## interfacial P in the Cu(111)/bcc-Ta(110) coincidence-lattice supercell, minimum-energy site, one solute / 0.78 nm², 14:10 surface supercell match, θ = 10.2°, Ta strains 3.1% and -2.7%
r2SCAN meta-GGA results
remark: an idealized interface, with no sites tried inside the Ta
nearest Cu neighbor distance of the P solute: 2.28 Å
nearest Ta neighbor distance of the P solute: 2.49 Å
Bader charge of the phosphorus solute: -0.95 e
Voronoi atomic volume of segregated P: 13.1 Å^3

## P segregated at the Σ3 (112)[1-10] symmetric tilt grain boundary in fcc Cu, site of lowest segregation energy, one solute atom per 0.63 nm²
r2SCAN meta-GGA results
nearest Cu neighbor distance of the P solute: 2.38 Å
Bader charge of the phosphorus solute: -0.59 e
Voronoi atomic volume of segregated P: 10.7 Å^3

## P at the Cu(111)/TaN(0001) coincidence interface with Ta-terminated WC-type TaN, optimal segregation site, A = 0.66 nm² per solute, coincidence lattice of 4:3 surface meshes, azimuthal rotation 30°, TaN strained by -0.6% and -0.6%
r2SCAN meta-GGA results
remark: an idealized interface, with no sites tried inside the TaN
nearest Cu neighbor distance of the P solute: 2.29 Å
nearest Ta neighbor distance of the P solute: 2.68 Å
Bader charge of the phosphorus solute: -0.90 e
Voronoi atomic volume of segregated P: 12.1 Å^3